zinc-blende ZnS (F-43m), Ag on Zn's site, net spin 1 μB at charge 0 and 0 μB at charge -1; DD-r²SCAN; acceptor ionization energy (-/0) 0.80 eV; (-/0) acceptor level below the conduction band 3.14 eV [experiment: ZnS (phase not stated): defect level above the valence band = 720 meV (for Ag, acceptor)]
OH on Te's site in free-standing monolayer GaTe; r²SCAN+rVV10+SOC (remark: such values missed their lab check); (0/+) donor level above the valence band 0.69 eV; donor ionization energy (0/+) 1.02 eV; Fermi-level position of the +1/0 charge-state transition, with the vacuum level as zero -4.72 eV; acceptor ionization energy (-/0) 1.10 eV; (-/0) acceptor level below the conduction band 0.61 eV; Fermi-level position of the 0/-1 charge-state transition, with the vacuum level as zero -4.31 eV